DFT results

Calculations on WAsO4 (space group P1) with r2SCAN+rVV10 yield a mean atomic volume of 15.2 Å³ per atom.
With r2SCAN, we obtain for Sc3AlCrN5 (space group P2/c) a mean atomic volume of 10.2 Å³ per atom.
Calculations on FeInReO6 (space group P-42_1m) with r2SCAN yield a crystallographic density D_x of 7.35 g/cm3, an energy relative to competing phases of 71 meV per atom and a cohesive energy (E_coh) of 5.21 eV per atom.
Calculations on TiMo2Fe (space group F-43m) with r2SCAN yield a crystallographic density D_x of 8.44 g/cm3, an energy relative to competing phases of 155 meV per atom, a cohesive energy (E_coh) of 5.16 eV per atom and a total density of states (TDOS) at E_F of 0.61 per eV per atom.